DFT results

Q: What does transition-state theory on r2SCAN+rVV10 give for the reaction O-H* + Ru(EtCp)2 → O-Ru(EtCp)* + EtCpH (Ru(EtCp)2 = bis(ethylcyclopentadienyl)ruthenium) at a full inhibitor layer of HCOOH (bound by HCOOH + OH* → CHO2* + H2O; 4.1 per nm²), less one molecule per cell, on OH-terminated amorphous SiO2 (4.1 OH nm⁻²) (10 Pa gas pressure, 1.45 nm² cell) (remark: not checked against measurements; from a constrained structure, not a true saddle; one patch of a glass that a learned potential made; the slab has a lower form; with estimated vibrations)?
A: The Arrhenius activation energy for reaction from the adsorbed state (250 °C) is 2.86 eV, the log10 A (s⁻¹), reaction from the adsorbed state, 250 °C is 11.1, the log10 k_fwd (k_fwd in s⁻¹, adsorbed reactant) at 250 °C is -16.5, the log10(k_rev/s⁻¹) at 250 °C is 6.3 and the lg of the reactive collision probability at the surface at 250 °C is -27.4.

Q: What does transition-state theory on optB88-vdW//r2SCAN+rVV10 give for the reaction Ru(tmm)(CO)3 → Ru(tmm)(CO)2* + CO* (Ru(tmm)(CO)3 = tricarbonyl(trimethylenemethane)ruthenium) at a full inhibitor layer of pentanenitrile (bound by BuCN → C5H8N* + ½ H2; 2.5 per nm²) on Ru(0001) (clean surface) (10 Pa gas pressure, 1.57 nm² cell) (remark: not checked against measurements; from a constrained structure, not a true saddle; the inhibitors move aside, over an unknown barrier; the top may be a constrained point on the way into the layer; with estimated vibrations)?
A: The Arrhenius activation energy for reaction from the adsorbed state (250 °C) is 1.31 eV, the log10 k_fwd (k_fwd in s⁻¹, adsorbed reactant) at 250 °C is 0.2, the log10(k_rev/s⁻¹) at 250 °C is 2.9 and the log10 of the site-normalised forward rate (s⁻¹) at 250 °C, reverse step neglected is -6.1.

Task: estimate the transition-state theory on HSE06-D3(BJ)//r2SCAN+rVV10 result for the reaction O-H* + MoO2Cl2 → O-MoO2Cl* + HCl at a full inhibitor layer of aniline (bound by aniline + OH* → C6H6N* + H2O; 4.5 per nm²), less one molecule per cell, on OH-terminated amorphous Al2O3 (7.2 OH nm⁻²) (10 Pa gas pressure, 1.11 nm² cell) (remark: not checked against measurements; from a constrained structure, not a true saddle; one patch of a glass that a learned potential made; the slab has a lower form; with estimated vibrations).
Answer: Arrhenius activation energy for reaction from the adsorbed state (400 °C) 0.79 eV, log10 k_fwd (k_fwd in s⁻¹, adsorbed reactant) at 400 °C 7.3 and lg of the reactive collision probability at the surface at 400 °C -6.7

Task: estimate the transition-state theory on r2SCAN+rVV10 result for the reaction N-H* + MoO2Cl2 → N-MoO2Cl* + HCl at a full inhibitor layer of benzoic acid (bound by PhCOOH + NH2* → C7H5O2* + NH3; 4.3 per nm²) on NH2/NH-terminated amorphous Si3N4 (4.3 NH2/nm², 4.3 NH/nm²) (10 Pa gas pressure, 1.16 nm² cell) (remark: not checked against measurements; an unconfirmed saddle; its edge-sharing tetrahedra may be unusually reactive; one patch of a glass that a learned potential made; the slab has a lower form; with estimated vibrations).
Answer: Arrhenius activation energy for reaction from the adsorbed state (400 °C) 2.31 eV, log10 A (s⁻¹), reaction from the adsorbed state, 400 °C 12.4, log10 k_fwd (k_fwd in s⁻¹, adsorbed reactant) at 400 °C -5.0 and lg of the reactive collision probability at the surface at 400 °C -19.3

Q: What does transition-state theory on rev-vdW-DF2//r2SCAN+rVV10 give for the reaction Hf(OtBu)4 → C16H35HfO4* + H* (by C-H scission; Hf(OtBu)4 = tetrakis(tert-butoxo)hafnium) at a full inhibitor layer of 3-hexyne (bound by hexyne → C6H9* + ½ H2; 3.4 per nm²), less one molecule per cell, on W(110) (clean surface) (10 Pa gas pressure, 1.48 nm² cell) (remark: not checked against measurements; an unconfirmed saddle; its electronic state is in doubt; with estimated vibrations)?
A: The Arrhenius activation energy for reaction from the adsorbed state (250 °C) is 0.90 eV and the log10 k_fwd (k_fwd in s⁻¹, adsorbed reactant) at 250 °C is 1.0.

Q: What does transition-state theory on rev-vdW-DF2//r2SCAN+rVV10 give for the reaction Ru(tmm)(CO)3 → Ru(tmm)(CO)2* + CO* (Ru(tmm)(CO)3 = tricarbonyl(trimethylenemethane)ruthenium) at a full inhibitor layer of pyridine (bound by pyridine → C5H4N* + ½ H2; 4.7 per nm²), less one molecule per cell, on bare Cu(111) (1.48 nm² cell, gas at 10 Pa) (remark: not checked against measurements; an unconfirmed saddle; the inhibitors move aside, over an unknown barrier; with estimated vibrations)?
A: The Arrhenius activation energy for reaction from the adsorbed state (250 °C) is 1.99 eV, the log10 k_fwd (k_fwd in s⁻¹, adsorbed reactant) at 250 °C is -6.1, the log10(k_rev/s⁻¹) at 250 °C is 10.4 and the log10 of the site-normalised forward rate (s⁻¹) at 250 °C, reverse step neglected is -15.9.

Task: estimate the transition-state theory on HSE06-D3(BJ)//r2SCAN+rVV10 result for the reaction O-H* + HfCl4 → O-HfCl3* + HCl at a full inhibitor layer of CF3COOH (bound by CF3COOH + OH* → C2O2F3* + H2O; 4.2 per nm²), less one molecule per cell, on OH-terminated amorphous HfO2 (6.7 OH nm⁻²) (10 Pa gas pressure, 1.19 nm² cell) (remark: not checked against measurements; from a constrained structure, not a true saddle; one patch of a glass that a learned potential made; the products lie above the transition state; with estimated vibrations).
Answer: Arrhenius activation energy for reaction from the adsorbed state (250 °C) 0.77 eV, log10 k_fwd (k_fwd in s⁻¹, adsorbed reactant) at 250 °C 5.7 and lg of the reactive collision probability at the surface at 250 °C -5.7

Q: What does transition-state theory on rev-vdW-DF2//r2SCAN+rVV10 give for the reaction MoCl5 → MoCl4* + Cl* at a full inhibitor layer of phenol (bound by phenol → C6H5O* + ½ H2; 2.6 per nm²) on bare Mo(110) (1.54 nm² cell, gas at 10 Pa) (remark: not checked against measurements; each molecule is taken to wait as the bound ion; the adsorbed precursor is ionized, so this holds only at about one per cell; with estimated vibrations)?
A: The Arrhenius activation energy for reaction from the adsorbed state (400 °C) is 0.72 eV, the log10 k_fwd (k_fwd in s⁻¹, adsorbed reactant) at 400 °C is 6.6 and the log10 of the site-normalised forward rate (s⁻¹) at 400 °C, reverse step neglected is 2.0.

Q: What does transition-state theory on ωB97M-V//r2SCAN+rVV10 give for the reaction O-H* + Ru(EtCp)2 → O-Ru(EtCp)* + EtCpH (Ru(EtCp)2 = bis(ethylcyclopentadienyl)ruthenium) at a full inhibitor layer of 3-hexyne (bound by hexyne + H* → C6H11*; 3.0 per nm²), less one molecule per cell, on hydroxylated monoclinic ZrO2(-111) with 4.5 bridging OH nm⁻² (10 Pa gas pressure, 1.33 nm² cell) (remark: not checked against measurements; the reference layer relaxed to a lower form; with estimated vibrations)?
A: The Arrhenius activation energy for reaction from the adsorbed state (250 °C) is 2.20 eV, the log10 k_fwd (k_fwd in s⁻¹, adsorbed reactant) at 250 °C is -8.7, the log10(k_rev/s⁻¹) at 250 °C is 12.0, the E_a,des of the gaseous product at 250 °C (Arrhenius) is 1.17 eV, the log10 k_des (k_des in s⁻¹) for the gaseous product at 250 °C is 8.6 and the lg of the reactive collision probability at the surface at 250 °C is -22.1.

Q: What does transition-state theory on r2SCAN+rVV10 give for the reaction O-[C3H9Si]* + MoO2Cl2 → O-MoOCl2(O[C3H9Si])* at a full inhibitor layer of (dimethylamino)trimethylsilane (bound by SiMe3(NMe2) + H* → SiC3H9* + C2H7N; 3.9 per nm²) on OH-terminated amorphous Ta2O5 (4.7 OH nm⁻²) (10 Pa gas pressure, 1.27 nm² cell) (remark: not checked against measurements; one patch of a glass that a learned potential made; the slab has a lower form; with estimated vibrations)?
A: The Arrhenius activation energy for reaction from the adsorbed state (400 °C) is 2.20 eV, the log10 A (s⁻¹), reaction from the adsorbed state, 400 °C is 10.8, the log10 k_fwd (k_fwd in s⁻¹, adsorbed reactant) at 400 °C is -5.6, the log10(k_rev/s⁻¹) at 400 °C is 1.2 and the log10 of the site-normalised forward rate (s⁻¹) at 400 °C, reverse step neglected is -16.0.

Task: estimate the transition-state theory on r2SCAN+rVV10 result for the reaction [C4H7O]* + RuCp2 → C5H5* + [C4H7O]Ru(C5H5)* (RuCp2 = bis(cyclopentadienyl)ruthenium) at a full inhibitor layer of butanal (bound by butanal → C4H7O* + ½ H2; 5.6 per nm²), less one molecule per cell, on clean TiN (100) facet (10 Pa gas pressure, 1.78 nm² cell) (remark: not checked against measurements; from a constrained structure, not a true saddle; the constraint may raise the top; with estimated vibrations).
Answer: Arrhenius activation energy for reaction from the adsorbed state (250 °C) 3.40 eV, log10 A (s⁻¹), reaction from the adsorbed state, 250 °C 12.8, log10 k_fwd (k_fwd in s⁻¹, adsorbed reactant) at 250 °C -20.0, log10(k_rev/s⁻¹) at 250 °C -0.8 and log10 of the site-normalised forward rate (s⁻¹) at 250 °C, reverse step neglected -27.0